According to r2SCAN, PbZrO4 (#88) has a shear modulus of 42 GPa and a Young's modulus of 116 GPa.
At the r2SCAN+rVV10 level, Y3ThBi4 (Cmmm) shows a shear modulus of 37 GPa and a Young's modulus of 94 GPa.
According to r2SCAN+rVV10, CuB11S12O54 (P1) has a shear modulus of 35 GPa and a Young's modulus of 81 GPa.
At the r2SCAN level, AgRu(SO4)2 (#12) shows a shear modulus of 27 GPa and a Young's modulus of 70 GPa.
According to r2SCAN+rVV10, PbAc4Te3 (I4/mmm) has a shear modulus of 27 GPa and a Young's modulus of 69 GPa.
At the r2SCAN level, Pd2Cu (#71) shows a shear modulus of 50 GPa and a Young's modulus of 137 GPa.
At the r2SCAN level, TaRhSi (Pnma) shows a shear modulus of 131 GPa and a Young's modulus of 336 GPa.
At the r2SCAN level, BeGeP2 (I-42d) shows a shear modulus of 71 GPa and a Young's modulus of 169 GPa.
According to r2SCAN, NaGe2N3 (Cmc21) has a shear modulus of 86 GPa and a Young's modulus of 216 GPa.
According to r2SCAN, ScNiSi (#62) has a shear modulus of 79 GPa and a Young's modulus of 200 GPa.
At the r2SCAN+rVV10 level, Ho2CdSb4 (#115) shows a shear modulus of 30 GPa and a Young's modulus of 78 GPa.
According to r2SCAN+rVV10, Ag2HgGeTe2Se2 (#5) has a shear modulus of 13 GPa and a Young's modulus of 33 GPa.
According to r2SCAN, Hf3Co8Ga (#160) has a shear modulus of 57 GPa and a Young's modulus of 154 GPa.
According to r2SCAN, CsCu2VSe4 (#40) has a shear modulus of 10 GPa and a Young's modulus of 25 GPa.
According to r2SCAN+rVV10, BiIn3Te2 (I4/mmm) has a shear modulus of 23 GPa and a Young's modulus of 60 GPa.
At the r2SCAN+rVV10 level, Mg2HgCdSe4 (I-42m) shows a shear modulus of 15 GPa and a Young's modulus of 41 GPa.
At the r2SCAN+rVV10 level, TaNb2Te6 (#12) shows a shear modulus of 26 GPa and a Young's modulus of 64 GPa.
According to r2SCAN, TlTi4S8 (#166) has a shear modulus of 19 GPa and a Young's modulus of 48 GPa.
According to r2SCAN, Gd11LuAl20O48 (#22) has a shear modulus of 109 GPa and a Young's modulus of 274 GPa.
According to LDA, Th5Pd2 (#15) has a shear modulus of 24 GPa and a Young's modulus of 65 GPa.
According to r2SCAN, CuHg2Te3 (#44) has a shear modulus of 13 GPa and a Young's modulus of 35 GPa.
According to r2SCAN+rVV10, InSi2Sb (#122) has a shear modulus of 37 GPa and a Young's modulus of 92 GPa.
According to r2SCAN, BaCu3O4 (#65) has a shear modulus of 41 GPa and a Young's modulus of 106 GPa.
At the r2SCAN level, CaAu (#63) shows a shear modulus of 20 GPa and a Young's modulus of 54 GPa.
According to r2SCAN+U, monoclinic lanthanum orthoniobate has a shear modulus of 39 GPa and a Young's modulus of 104 GPa.
According to r2SCAN+rVV10, Mg3Zr3N (#227) has a shear modulus of 56 GPa and a Young's modulus of 142 GPa.
According to r2SCAN+U, Fe11Ga13O32 (#2) has a shear modulus of 78 GPa and a Young's modulus of 207 GPa.
At the r2SCAN level, CuIn3P2Te2 (P-4m2) shows a shear modulus of 27 GPa and a Young's modulus of 71 GPa.
At the r2SCAN level, Cu3NbO4 (#62) shows a shear modulus of 17 GPa and a Young's modulus of 45 GPa.
At the r2SCAN level, LiLaAuGe2 (#119) shows a shear modulus of 53 GPa and a Young's modulus of 132 GPa.
According to r2SCAN, RaSrV4N8 (P-31m) has a shear modulus of 47 GPa and a Young's modulus of 121 GPa.
According to r2SCAN, Ti4BeN2 (#63) has a shear modulus of 141 GPa and a Young's modulus of 342 GPa.